Within PET-OMat-S (machine-learned potential), a (100)-oriented surface of tetragonal VGe$_2$ (space group I4/mmm, #139) (9.7 Å thin film) is found to have an E$_{surf}$ of 1.51 J m⁻².
Within HSE, the (010) surface of Ag4CuIn (space group Amm2) (7.4 Å film) (remark: doubtful: it includes the strain energy of another functional's geometry) is found to have an E$_{surf}$ of 0.81 J m⁻².
Within MS1, the (101) surface of PtAl4Ge (space group P4/mmm) (6.9 Å film) (remark: doubtful: it includes the strain energy of another functional's geometry) is found to have an E$_{surf}$ of 0.97 J m⁻².
A (100)-oriented surface of orthorhombic ordered PbSe$_{0.5}$Te$_{0.5}$ (space group Pmn2$_1$, #31) (11.4 Å thin film) was studied in TM (remark: doubtful: it includes the strain energy of another functional's geometry), where its E$_{surf}$ equals 0.42 J m⁻².
Within EAM (force field), a (001)-oriented surface of orthorhombic Ni$_3$Al (space group Pmmn, #59) (8.6 Å thin film) is found to have an E$_{surf}$ of 2.13 J m⁻².
Within HISS, a (001)-oriented surface of monoclinic La$_4$RhIn (space group C2/c, #15) (11.2 Å thin film) (remark: doubtful: it includes the strain energy of another functional's geometry) is found to have an E$_{surf}$ of 0.83 J m⁻².
A (10-10)-oriented surface of hexagonal Sc$_6$IrSb$_2$ (space group P-62m, #189) (13.2 Å thin film) was studied in r2SCAN+SOC (remark: doubtful: it includes the strain energy of another functional's geometry), where its E$_{surf}$ equals 1.01 J m⁻².
Within HISS, a (11-20)-oriented surface of trigonal ordered Mg$_{0.25}$Cd$_{0.5}$Zn$_{0.25}$Se (space group P3m1, #156) (4.2 Å thin film) (remark: doubtful: it includes the strain energy of another functional's geometry) is found to have an E$_{surf}$ of 0.30 J m⁻².
the (010) Y₄AlCl₅ surface (space group C2/m, monoclinic) (7.5 Å thin film) was studied in r2SCAN+D3(BJ)-ATM, where its E$_{surf}$ equals 0.78 J m⁻².
Within HSE03, a (110)-oriented surface of tetragonal HfZr$_2$NbN$_4$ (space group P4/mmm, #123) (11.2 Å thin film) (remark: doubtful: it includes the strain energy of another functional's geometry) is found to have an E$_{surf}$ of 1.45 J m⁻².
A (10-10)-oriented surface of rhombohedral CdSn$_3$Se$_4$ (space group R-3m, #166) (6.0 Å thin film) was studied in vdW-DF3-opt1 (remark: doubtful: it includes the strain energy of another functional's geometry), where its E$_{surf}$ equals 0.48 J m⁻².
A (010)-oriented surface of orthorhombic Mg$_2$ZnSi (space group Amm2, #38) (5.8 Å thin film) was studied in HISS (remark: doubtful: it includes the strain energy of another functional's geometry), where its E$_{surf}$ equals 0.97 J m⁻².
The (10-10) surface of Y3MnAl3Si2 (space group P-62m) (5.9 Å film) was studied in HSE03 (remark: not the ground state; doubtful: it includes the strain energy of another functional's geometry), where its E$_{surf}$ equals 1.38 J m⁻².
Within GGA-PBEsol, a (100)-oriented surface of monoclinic ordered Cd$_{0.4}$Zn$_{0.6}$S (space group C2, #5) (13.2 Å thin film) is found to have an E$_{surf}$ of 0.89 J m⁻².
Within HSE, a (100)-oriented surface of orthorhombic CaPtGe (space group Imm2, #44) (6.5 Å thin film) (remark: doubtful: it includes the strain energy of another functional's geometry) is found to have an E$_{surf}$ of 1.12 J m⁻².
The (100) surface of LaPd5Ag2 (space group I4/mmm) (6.2 Å film) was studied in HSE (remark: doubtful: it includes the strain energy of another functional's geometry), where its E$_{surf}$ equals 1.19 J m⁻².
The (100) surface of La2Cu2Ga (space group Immm) (8.6 Å film) was studied in GGA-PBEsol, where its E$_{surf}$ equals 1.10 J m⁻².
A (11-20)-oriented surface of trigonal CoPt$_2$Ni$_3$ (space group P3m1, #156) (6.6 Å thin film) was studied in r²SCAN, where its E$_{surf}$ equals 2.09 J m⁻².
Within GGA-PBEsol, a (100)-oriented surface of monoclinic ordered In$_{0.5}$GaAl$_{0.5}$O$_3$ (space group C2/c, #15) (9.3 Å thin film) is found to have an E$_{surf}$ of 1.05 J m⁻².
A (001)-oriented surface of tetragonal Ca$_2$BiF (space group P4/nmm, #129) (8.8 Å thin film) was studied in r²SCAN, where its E$_{surf}$ equals 0.48 J m⁻².
Within r²SCAN, a (100)-oriented surface of tetragonal MgSnP (space group P4/nmm, #129) (8.8 Å thin film) is found to have an E$_{surf}$ of 0.52 J m⁻².
A (001)-oriented surface of cubic PdSbF$_6$ (space group Fm-3m, #225) (4.2 Å thin film) was studied in GGA-PBEsol, where its E$_{surf}$ equals 0.09 J m⁻².
Within WC, a (110)-oriented surface of tetragonal Ti$_2$Pd$_2$InBi (space group I-42d, #122) (4.4 Å thin film) (remark: doubtful: it includes the strain energy of another functional's geometry) is found to have an E$_{surf}$ of 1.43 J m⁻².
A (11-20)-oriented surface of rhombohedral RhPtCu$_2$ (space group R3m, #160) (6.6 Å thin film) was studied in HSE12 (remark: doubtful: it includes the strain energy of another functional's geometry), where its E$_{surf}$ equals 1.89 J m⁻².
A (100)-oriented surface of orthorhombic CoSi (space group Pnma, #62) (7.9 Å thin film) was studied in MACE-MPA-0 (machine-learned potential), where its E$_{surf}$ equals 2.40 J m⁻².
Within r²SCAN, a (110)-oriented surface of chalcopyrite CuGaTe$_2$ (space group I-42d, #122) (6.4 Å thin film) (remark: doubtful: it includes the strain energy of another functional's geometry) is found to have an E$_{surf}$ of 0.36 J m⁻².
Within HISS, a (110)-oriented surface of tetragonal LiGaO$_2$ (space group I-42d, #122) (4.7 Å thin film) (remark: doubtful: it includes the strain energy of another functional's geometry) is found to have an E$_{surf}$ of 1.43 J m⁻².
Within PET-OMat-S (machine-learned potential), a (11-20)-oriented surface of hexagonal HfAuAl (space group P6$_3$/mmc, #194) (8.9 Å thin film) is found to have an E$_{surf}$ of 1.48 J m⁻².
Within r²SCAN, the (110) surface of W5Ir4Ni (space group P4/mmm) (3.9 Å film) is found to have an E$_{surf}$ of 3.32 J m⁻².
The (110) surface of AgInHfS3 (space group Cmcm) (10.5 Å film) was studied in GGA-PBEsol, where its E$_{surf}$ equals 0.53 J m⁻².
A (110)-oriented surface of tetragonal Co$_2$PtNi$_2$Al$_5$ (space group P4/mmm, #123) (8.0 Å thin film) was studied in HSE (remark: doubtful: it includes the strain energy of another functional's geometry), where its E$_{surf}$ equals 1.93 J m⁻².
A (100)-oriented surface of tetragonal SrAg$_2$Al$_2$ (space group I4/mmm, #139) (8.7 Å thin film) was studied in r2SCAN+SOC (remark: doubtful: it includes the strain energy of another functional's geometry), where its E$_{surf}$ equals 0.96 J m⁻².